DFT results

orthorhombic calcium hafnium oxide; DFT-r2SCAN; energy of formation: -3.65 eV/atom; vs observed: formation enthalpy -433 kcal/mol (298 K)